crystal	space group	case	method	remark	result
AlZr	Cmcm, #63	Al randomly substituted for Zr, 6.2 defects per 100 lattice sites, i.e. 12% of the Zr sublattice	PBEsol	-	minimum interatomic distance r_min for Zr-Zr pairs 3.07 Å; minimum Zr–Al nearest-neighbor distance 2.78 Å; minimum interatomic distance r_min for Al-Al pairs 2.54 Å
methylated amorphous SiO2 with 2.8 Si-CH3/nm² and 1.4 OH/nm² (model of SiOCH)	-	reaction [C4H12NSi]* + Ru(acac)2(CO)2 → [C4H12NSi]Ru(acac)2(CO)* + CO (Ru(acac)2(CO)2 = bis(acetylacetonato)dicarbonylruthenium) at a full inhibitor layer of bis(dimethylamino)dimethylsilane (bound by SiMe2(NMe2)2 + H* → SiC4H12N* + C2H7N; 0.7 per nm²), 1.45 nm² slab cell, gas phase at 10 Pa	transition-state theory on rev-vdW-DF2//r²SCAN+rVV10	not checked against measurements; one patch of a glass that a learned potential made; the slab may have a lower form; with estimated vibrations	log10(k/s⁻¹) from the adsorbed state at 250 °C -9.6
epitaxial Fe strained to the in-plane lattice of Mo(100)	-	-	r²SCAN+rVV10	this method missed its lab check on wetting; the slab's magnetism may be an artefact	layer 1 addition energy per atom, relative to the equilibrium bulk metal (negative: wets) -0.23 eV; film growth energy per atom for monolayer 2, referenced to the relaxed bulk metal 0.00 eV; film growth energy per atom for monolayer 3, referenced to the relaxed bulk metal 0.03 eV; γ(1 ML/substrate) − γ(bare substrate), with μ_metal = E_bulk -0.38 J m-2; adsorption energy per atom of the first monolayer, free-atom reference (positive = exothermic) 5.12 eV; E_buried − E_overlayer per film atom, for the first monolayer under the top substrate layer 0.68 eV
Si4O5N2 (amorphous)	-	one HCl molecule, at the bottleneck of one simulation cell, within a ring of 7 Si, 3 N and 4 O, centered 2.14 Å from the nearest atom of the unperturbed glass, shortest contact H···O 1.55 Å	PBE0-D3(BJ) on r²SCAN+rVV10 geometries	not checked against measurements; a learned potential made the glass; for the intact gas, which may also react with the glass; a lower path may be missing; the top is approximate, as no saddle converged	permeation barrier (highest point on the lowest-barrier path through the glass, relative to the free gas) 2.68 eV; migration barrier from the lowest-energy site to the highest saddle point on the most favorable path through the glass 2.86 eV
underdense amorphous InGaZnO4 of density 5.24 g/cm³	-	O atom (bonded to 1 In, 2 Ga and 1 Zn at 1.85 to 2.34 Å), sample 3, generated by quenching, no defect introduced	LAK on r²SCAN geometries	such values missed their lab check; a learned potential made the glass	electric quadrupole coupling constant C_Q of the O-17 nucleus 3.20 MHz
reaction LuI2(g) + e⁻ → LuI⁺(g) + I(g) + 2e⁻	-	-	PBE0-D3(BJ)//ωB97X-D3(BJ)	not checked against measurements	E_th (thermochemical, 0 K) 10.04 eV
an interstitial O2 molecule in amorphous In-Ga oxide (In:Ga = 1:2)	-	Fermi level at the conduction band minimum, against O2 gas	r2SCAN	a learned potential made the glass; not checked against measurements, and a related check on crystals missed; without dispersion	standard deviation of the formation energy across sites adjacent to voids in charge state 0 0.30 eV; standard deviation of the formation energy across sites adjacent to voids in charge state -1 0.22 eV; standard deviation of the formation energy across sites adjacent to voids in charge state -2 0.29 eV
a-Al2O3 with a surface OH coverage of 7.2 per nm²	-	reaction O-[C6H15Si]* + MoO2Cl2 → O-MoOCl2(O[C6H15Si])* at a full inhibitor layer of butyl(dimethylamino)dimethylsilane (bound by SiMe2(nBu)(NMe2) + H* → SiC6H15* + C2H7N; 2.7 per nm²), less one molecule per cell,, 1.11 nm² surface unit cell	rev-vdW-DF2//r²SCAN+rVV10	not checked against measurements; one patch of a glass that a learned potential made; the reference layer relaxed to a lower form; the slab has a lower form	E(adsorbed products) − E(separated reactants) -1.02 eV
the gas-phase reaction VCp2 + NH3 → VCp(NH2) + CpH	-	-	PBE0-D3(BJ)	-	magnitude of the imaginary vibrational frequency at the first-order saddle point 605 1/cm; interatomic distance between nitrogen and hydrogen in the transition state, for the bond that breaks 1.631 Å; interatomic distance between vanadium and carbon in the transition state, for the bond that breaks 3.001 Å; transition-state C-H bond length (bond being formed) 1.204 Å; transition-state V-N bond length (bond being formed) 2.048 Å
reaction Mo(N(CH3)2)2(NH2)* → Mo(N(CH3)2)2* + NH2* on Mo/N-terminated β-Mo2N(001)	-	-	optB88-vdW//rev-vdW-DF2	the same calculation in rev-vdW-DF2 missed its lab check	forward activation barrier from the adsorbed reactant 0.71 eV
gaseous SiFBrI⁻	-	singlet, anion of: bromofluoroiodosilyl radical	ωB97X-D3(BJ)	-	E_ZPE 0.115 eV
dissociation of adsorbed CH2NH into adsorbed CHNH and an adsorbed H atom on Si-terminated MnP-type RhSi(011) (axes b < a < c)	-	-	RPBE//rev-vdW-DF2	not checked against measurements	surface reaction energy ΔE, each adsorbate in its own cell 0.11 eV
fragmentation of an isolated Rh(SiH3)(CO) molecule into Rh(SiH3)⁻ and CO upon electron attachment	-	-	ωB97M-V//ωB97X-D3(BJ)	not checked against measurements	E_th (thermochemical, 0 K) 0.53 eV
Cl/Si0.5Ge0.5(100)-(2×1) (one Cl per dimer atom) + 13.1 O(ads) per nm²	-	removal of one surface atom as GeCl(g), surface unit cell of 1.23 nm²	HSE06//r²SCAN+rVV10	not checked against measurements; a rebuilt layer, which a real surface needn't reach; an upper bound; its electronic state is in doubt; one random arrangement of the alloy	removal energy at the easiest site found, with any ligands taken from the surface 4.89 eV
zinc-blende CdS	F-43m, #216	substitutional tantalum impurity at the cadmium site (Ta_Cd)	DD-RSH-CAM	-	nearest-neighbour Ta–S distance, charge state +3 2.29 Å; Ta displacement from the ideal lattice site, charge state +3 0.03 Å; nearest-neighbour Ta–S distance, charge state +2 2.35 Å; Ta displacement from the ideal lattice site, charge state +2 0.02 Å
a-HfO2 with a surface OH coverage of 6.7 per nm²	-	reaction EtOH → OEt* + H* (by O-H scission; EtOH = ethanol), 1.19 nm² slab cell, gas phase at 10 Pa	transition-state theory on r²SCAN+rVV10	this method missed its lab check on sticking probabilities; one patch of a glass that a learned potential made; with estimated vibrations	lg(A/s⁻¹) for the forward reaction of the adsorbed reactant, T = 250 °C 13.0; log10(k/s⁻¹) from the adsorbed state at 250 °C 8.6
the aqueous oxidation of the Ge-Si bond of GeHF2-SiH3 (a cluster model of SiGe) by peracetic acid	-	3 further explicit waters, etchant at 1 mol/L, multistep oxidation	r²SCAN-D4/SMD//B3LYP-D4	this method missed its lab check	ΔG of the reactant complex vs. separated reactants (25 °C) 19.5 kJ mol⁻¹; free energy of the intermediate before bond cleavage with respect to the isolated reactants at 25 °C 57.7 kJ mol⁻¹; Gibbs energy of the second transition state relative to the separated reactants (2 Ge-O bonds form, Ge-Si breaks, O-O breaks and 2 H transfers, 25 °C) 59.2 kJ/mol; ΔG of the product complex vs. separated reactants (25 °C) -434.2 kJ mol⁻¹
surface reaction CC(O)CO_ads → CC(C)O_ads + O_ads on single-crystal Mo(111)	-	-	r²SCAN+rVV10//rev-vdW-DF2	not checked against measurements	surface reaction energy ΔE, each adsorbate in its own cell -0.88 eV
β-Si3N4(0001) (NH2: 6.0 nm⁻², NH: 6.0 nm⁻²)	-	band of the antisymmetric N-H stretch of hydrogen-bonded NH2 bonded to Hf and Si (one mode per cell) at the reacting site before the step N-HfCl3* + NH3 → N-HfCl2(NH2)* + HCl (earlier: HfCl4 binds at N-H and loses Cl as HCl), 1.5 nm² supercell	r²SCAN+rVV10	-	d_avg of the bonds involved in the stretching mode 1.019 Å; Cartesian spring constant between the bonded atoms along the internuclear axis 38.7 eV/Å²; d_HB(H···N) 2.11 Å
reaction 4/3 NiAl(s) + Al(CH3)2Cl(g) → 2/3 Ni2Al3(s) + 1/3 AlCl3(s) + 1/2 C(s) + 3/2 CH4(g)	-	-	rev-vdW-DF2	this method missed its lab check, putting depositions too far uphill	reaction energy (electronic) -1.40 eV; Gibbs reaction energy at 200 °C, all gases at 1 bar each -1.21 eV; Gibbs reaction energy at 300 °C, all gases at 1 bar each -1.17 eV; Gibbs reaction energy at 400 °C, all gases at 1 bar each -1.13 eV
amorphous InGaZnO_x (In/Ga/Zn molar ratio 4/2/3)	-	Ga atom (neighbours O at 1.78, 1.81, 1.86 and 1.91 Å; nearest metal Zn at 2.83 Å; 2.56 Å from the defect) at an O vacancy (charge +2; the missing O was bonded to 2 In and 2 Ga; nearest metals Ga at 2.3 Å, In at 2.3 Å, Ga at 2.6 Å, In at 2.6 Å and In at 3.4 Å)	LAK on r²SCAN geometries	such values missed their lab check; a learned potential made the glass	NQCC C_Q for Ga-71 20.6 MHz; asymmetry parameter of the nuclear quadrupole interaction 0.47
Ba2NiSi3	P-62m, #189	relaxed using the r2SCAN functional	LAK	-	(ρ₀λ)_a, constant mean free path 86.8 ×10⁻¹⁶ Ω m²; ρλ along the c axis at constant λ 13.3 ×10⁻¹⁶ Ω m²; ρλ product (constant mean free path, from the direction-averaged conductivity) 30.5 ×10⁻¹⁶ Ω m²
cleavage of hydrogen from surface-bound SiHOCH3, with SiOCH3 and H both staying adsorbed, on TaSi2(10-12) terminated by silicon	-	-	rev-vdW-DF2	-	Si-H separation at the saddle point for the dissociating bond 2.00 Å; imaginary frequency of the transition state (magnitude, rigid slab) 295 1/cm; q_ads(TS), net Bader charge -0.39 e; E_ZPE(TS) − E_ZPE(IS) -0.06 eV
reaction Rh(EtCp)(chd)* + H* → Rh(chd)* + EtCpH* on Rh(111)	-	EtCpH: 1-ethylcyclopentadiene, chd: 1,3-cyclohexadiene	optB88-vdW//rev-vdW-DF2	this method puts whole depositions too far uphill	surface reaction energy ΔE, each adsorbate in its own cell -1.52 eV